rutile-type nickelous fluoride, +1.6% uniaxial strain along [110], other dimensions held by PET-OMat-S (machine-learned potential) -> energy relative to the unstrained cell 1.864 meV/atom, uniaxial stress, positive in tension 3.166 GPa
WO3 (Pm-3m), +1% biaxial strain in the (001) plane by PET-OMAD-S (machine-learned potential) -> energy relative to the unstrained cell 5.409 meV/atom, mean in-plane stress, positive in tension 6.123 GPa
gallium aluminum nitride (Ga2AlN3) (Cmc21), -0.8% biaxial strain in the (001) plane by MACE-MPA-0 (machine-learned potential) -> energy relative to the unstrained cell 1.834 meV/atom, mean in-plane stress, positive in tension -3.305 GPa
barium strontium iridium oxide (BaSrIrO4) (I4mm), +0.8% biaxial strain in the (001) plane by SevenNet-l3i5 (machine-learned potential) -> energy relative to the unstrained cell 1.252 meV/atom, mean in-plane stress, positive in tension 1.604 GPa
Cd2 Mg2 Se1 Te3 (Cm), -1.6% uniaxial strain along [001] by PET-OMAD-S+D3(BJ) (machine-learned potential) -> energy relative to the unstrained cell 0.769 meV/atom, uniaxial stress, positive in tension -0.491 GPa
aluminium nitride, +0.75% shear strain between [0001] and [1-100] by MEAM (force field) -> energy relative to the unstrained cell 0.127 meV/atom, shear stress 0.519 GPa
GeSi3 (Pm), -1.5% biaxial strain in the (001) plane by MACE-MPA-0 (machine-learned potential) -> energy relative to the unstrained cell 5.614 meV/atom, mean in-plane stress, positive in tension -2.910 GPa
C2 Hf1 Si1 (P63mc), -1.6% biaxial strain in the (0001) plane by SevenNet-0 (machine-learned potential) -> energy relative to the unstrained cell 6.233 meV/atom, mean in-plane stress, positive in tension -4.996 GPa
indium aluminum oxide (InAlO3) (R32), +1% biaxial strain in the (0001) plane, other dimensions held by MACE-MPA-0 (machine-learned potential) -> energy relative to the unstrained cell 3.227 meV/atom, mean in-plane stress, positive in tension 4.656 GPa
B20 nickel monosilicide, +1.5% uniaxial strain along [110] by SevenNet-0 (machine-learned potential) -> energy relative to the unstrained cell 0.568 meV/atom, uniaxial stress, positive in tension 1.029 GPa
CaMn2As2 (P-3m1), -1% biaxial strain in the (0001) plane by SevenNet-0 (machine-learned potential) -> energy relative to the unstrained cell 0.889 meV/atom, mean in-plane stress, positive in tension -0.751 GPa
CdZn3S2Se2 (R3m), -1.2% biaxial strain in the (11-20) plane by r²SCAN+D3(BJ) -> energy relative to the unstrained cell 2.435 meV/atom, mean in-plane stress, positive in tension -1.461 GPa
Hf1 Pt2 S1 Se5, atomically thin sheet, -2% uniaxial strain along a shortest lattice vector by MACE-MPA-0 (machine-learned potential) -> energy relative to the unstrained cell 3.126 meV/atom, uniaxial stress, positive in tension -1.309 N/m
Ge1 Sb2 Se1 Te3 (R3m), -1.5% biaxial strain in the (0001) plane, other dimensions held by rVV10 -> energy relative to the unstrained cell 4.433 meV/atom, mean in-plane stress, positive in tension -1.560 GPa
As1 Nb1 P1 Ta1 (Cm), +2.4% uniaxial strain along [010], other dimensions held by DFT (r2SCAN) -> energy relative to the unstrained cell 8.707 meV/atom, uniaxial stress, positive in tension 7.088 GPa
MgO (Fm-3m), +1.5% uniaxial strain along [110] by CHGNet 0.3.0 (machine-learned potential) -> energy relative to the unstrained cell 1.343 meV/atom, uniaxial stress, positive in tension 2.953 GPa
Cu4TiS4 (I-42m), -4.5% biaxial strain in the (001) plane, other dimensions held by DFT (PBEsol) -> energy relative to the unstrained cell 51.08 meV/atom, mean in-plane stress, positive in tension -11.80 GPa
zirconium titanium oxide (ZrTi3O8) (C222), +2.4% biaxial strain in the (010) plane, other dimensions held by GFN1-xTB (tight binding) -> energy relative to the unstrained cell 12.66 meV/atom, mean in-plane stress, positive in tension 7.282 GPa
As1 Ga5 P4 (R3m), +1.5% shear strain between [0001] and [1-100] by DFT (PBE) -> energy relative to the unstrained cell 0.646 meV/atom, shear stress 0.644 GPa
indium gallium selenide (InGaSe2) (R3m), +1% biaxial strain in the (0001) plane by DFT-LDA -> energy relative to the unstrained cell 1.541 meV/atom, mean in-plane stress, positive in tension 0.939 GPa
Cs3TiF7 (P4/mbm), -2.4% biaxial strain in the (001) plane by PET-MAD-S 1.6 (machine-learned potential) -> energy relative to the unstrained cell 2.869 meV/atom, mean in-plane stress, positive in tension -1.015 GPa
Ge1 N8 Si5 (Pm), -2.25% uniaxial strain along [001] by DFT (PBE) -> energy relative to the unstrained cell 5.249 meV/atom, uniaxial stress, positive in tension -6.545 GPa
tetragonal barium metatitanate, +2% biaxial strain in the (001) plane by PET-OMat-S (machine-learned potential) -> energy relative to the unstrained cell 7.422 meV/atom, mean in-plane stress, positive in tension 4.412 GPa
Ta5NbN6 (Cm), -2% uniaxial strain along [010] by DFT (PBE) -> energy relative to the unstrained cell 8.715 meV/atom, uniaxial stress, positive in tension -11.90 GPa